the gas-phase ion-pair formation e⁻ + TaCl3(OEt) → TaCl3⁻ + OEt⁺ (rearranged) + e⁻
functional: r2SCAN-D4//ωB97X-D3(BJ)
remark: not checked against measurements; a ground state's spin is unsure
0 K thermochemical limit for the reaction: 9.60 eV

gas-phase dissociative electron attachment e⁻ + SiH2(nBu) → SiH(nBu) + H⁻
functional: ωB97M-V//ωB97X-D3(BJ)
remark: not checked against measurements
0 K thermochemical limit for the reaction: 1.95 eV